Simulation summary

At the optB86b-vdW level, a neutral Al vacancy in LiAlSi (space group F-43m) (48-atom cell) shows a calculated occupied-unoccupied gap of 0.000 eV.

At the DFT-LDA level, hexagonal CoIn3Y8 (space group No. 186) shows a calculated occupied-unoccupied gap of 0.000 eV.

At the optB88-vdW level, germanium at the molybdenum position (GeMo) in molybdite (MoO3) (Ge doping level: 25%) shows a calculated occupied-unoccupied gap of 0.000 eV.

At the HSE12 level, a neutral Nb-on-P antisite (site 2 of 5) in Ta3Nb3AsP5 (space group P1) (48-atom cell) shows a calculated occupied-unoccupied gap of 0.000 eV.

At the HSE06 hybrid DFT level, zirconium at the scandium position (Zr_{Sc}) in rhombohedral O6Sc3V (space group No. 148) (Zr doping level: 8.33%) shows a calculated occupied-unoccupied gap of 0.609 eV, a net spin magnetic moment per cell of 9 μ_B and a largest local magnetic moment (spin contribution) of 2.545 μ_B.

At the HSE06 hybrid DFT level, In7GaAsSb7 (space group P1) shows a calculated occupied-unoccupied gap of 0.043 eV.

According to r2SCAN+rVV10, Ti4AlN3 (space group P63/mmc) has a calculated occupied-unoccupied gap of 0.000 eV.

According to HSE06 hybrid DFT, K substituting for Ba in BaCuP2O7 (space group P-1) (1 in 4) has a calculated occupied-unoccupied gap of 0.215 eV, a net spin magnetic moment per cell of 3 μ_B and a largest local magnetic moment (spin contribution) of 0.788 μ_B.

According to optB88-vdW, TaNb5As2P4 (space group P1) has a calculated occupied-unoccupied gap of 0.000 eV.

At the HSE06 hybrid DFT level, the neutral antimony vacancy (VSb) (site 5 of 8) in monoclinic ordered In0.5Ga0.25Al0.25Sb (space group No. 6) (simulation box of 32 atoms) shows a calculated occupied-unoccupied gap of 0.000 eV.

At the GGA-PBEsol level, titanium at the vanadium position (Ti_{V}) in trigonal ErK3O8V2 (Ti doping level: 25%) shows a calculated occupied-unoccupied gap of 0.000 eV.

According to r2SCAN meta-GGA, arsenic at the phosphorus position (AsP) (site 3 of 3) in monoclinic In7NP6 (space group No. 8) (site fraction 1/12) has a calculated occupied-unoccupied gap of 0.053 eV.

According to rVV10, scandium at the zirconium position (ScZr) (next to 6 S) in trigonal ordered Hf0.6Zr0.4S1.2Se0.8 (space group No. 156) (site fraction 1/6) has a calculated occupied-unoccupied gap of 0.000 eV.

At the HSE06 hybrid DFT level, the neutral strontium self-interstitial (Sr_{i}) in orthorhombic Mg2O7SrTi2 (space group No. 44) (simulation box of 24 atoms) shows a calculated occupied-unoccupied gap of 0.000 eV.

According to DD-RSH-CAM, gallium at the niobium position (GaNb) in wolframite InNbO4 (site fraction 1/4) has a calculated occupied-unoccupied gap of 4.125 eV, a net spin magnetic moment per cell of 2 μ_B and a largest local magnetic moment (spin contribution) of 0.889 μ_B.

At the r2SCAN meta-GGA level, orthorhombic Ag2SnTe3 (space group No. 43) (remark: doubtful: the k-points may have missed a band edge, or a crossing of bands) shows a calculated occupied-unoccupied gap of 0.049 eV.